DFT results

RPBE predicts that the (102) surface plane of orthorhombic molybdenum digermanide has a work function φ of 4.27 eV.

r2SCAN meta-GGA gives the (010) surface plane of ZnRh3Mg2 (space group Cmmm) a work function φ of 4.29 eV.

r²SCAN+rVV10 predicts that the (100) surface plane of CrTa2B2 (space group P4/mbm) (ISPIN = 1) has a work function φ of 4.20 eV.

r2SCAN meta-GGA predicts that the (310) surface plane of CuTi2Si2 (space group P4/mbm) has a work function φ of 4.23 eV.

r2SCAN meta-GGA predicts that the (110) surface plane of CoScC2 (space group P4/nmm) (ISPIN = 1) has a work function φ of 3.68 eV.

r2SCAN meta-GGA predicts that the (311) surface plane of Ga2Mo (space group Fddd) has a work function φ of 4.39 eV.

r2SCAN meta-GGA predicts that the (211) surface plane of L12 yttrium trialuminide has a work function φ of 3.79 eV.

RPBE predicts that the (105) surface of CePd2In6Sn (space group I4/mmm) has a work function φ of 3.70 eV.

DFT (PBEsol) predicts that the (133) surface plane of W2Si (space group Fddd) has a work function φ of 4.49 eV.

r²SCAN+rVV10 gives the (102) surface plane of IrNi2Sc3 (space group P4/mmm) (ISPIN = 1) a work function φ of 3.58 eV.

r²SCAN+rVV10 predicts that the (001) surface plane of CaB2C6 (space group Cmmm) has a work function φ of 2.70 eV.

r2SCAN meta-GGA gives the (113) surface of Pt2Cu13 (space group P-1) a work function φ of 4.93 eV.

r2SCAN meta-GGA predicts that the (121) surface plane of Sn4Ag4Ce3 (space group Immm) has a work function φ of 3.84 eV.

r2SCAN meta-GGA gives the (11-2) surface plane of ordered Hf2.5Zr0.5N2 (space group C2/m) a work function φ of 3.18 eV.

r2SCAN meta-GGA predicts that the (111) surface plane of YRa5O6 (space group C2/m) has a work function φ of 2.20 eV.

r2SCAN meta-GGA predicts that the (041) surface plane of GaMn5 (space group Cmmm) has a work function φ of 3.82 eV.

r2SCAN meta-GGA predicts that the (111) surface plane of ZnNi6W (space group P4/mmm) (ISPIN = 1) has a work function φ of 4.79 eV.

r2SCAN meta-GGA gives the (21-30) surface plane of Au3Pd2Ba (space group P6/mmm) a work function φ of 3.81 eV.

r²SCAN+rVV10 predicts that the (10-14) surface plane of TaUC2 (space group R-3m) has a work function φ of 2.99 eV.

r2SCAN meta-GGA predicts that the (111) surface plane of VHfSi (space group P4/nmm) has a work function φ of 4.42 eV.

r2SCAN meta-GGA predicts that the (231) surface plane of Zn4Ru (space group I4/m) has a work function φ of 4.36 eV.

r2SCAN meta-GGA predicts that the (116) surface plane of Cu2YGe2 (space group I4/mmm) has a work function φ of 4.03 eV.

r²SCAN+D4 gives the (001) surface plane of TiTeSe (space group P21/m) a work function φ of 5.16 eV.

r2SCAN meta-GGA predicts that the (102) surface plane of RhSm2Ge3 (space group Fmmm) has a work function φ of 3.80 eV.

r2SCAN meta-GGA gives the (110) surface of WMo8 (space group I4/mmm) a work function φ of 4.58 eV.

r2SCAN meta-GGA gives the (10-10) surface plane of AlZr4N2 (space group P63/mmc) a work function φ of 3.57 eV.

r2SCAN meta-GGA gives the (111) surface plane of OsRe (space group Pmma) a work function φ of 5.14 eV.

DFT (PBEsol) gives the (100) surface of NiPdTe (space group Pnma) (no spin) a work function φ of 4.63 eV.

r2SCAN meta-GGA predicts that the (10-12) surface plane of InSc2N (space group P63/mmc) has a work function φ of 3.22 eV.

r2SCAN meta-GGA gives the (110) surface plane of HfSeI (space group P42/mmc) a work function φ of 4.80 eV.

r2SCAN meta-GGA predicts that the (110) surface plane of L21 SnPd2Y has a work function φ of 3.45 eV.

r2SCAN meta-GGA gives the (111) surface of Pr3Sn (space group Pm-3m) a work function φ of 3.23 eV.